Computed values

compound, symmetry, case, functional, net spin magnetisation per cell [μ_B], maximum atom-resolved spin moment [μ_B]
tetragonal Ra2ScCuO4, "P4/mmm, no. 123", "Sc-site Sn, 1 in 4", r2SCAN+rVV10, 0.920, 0.023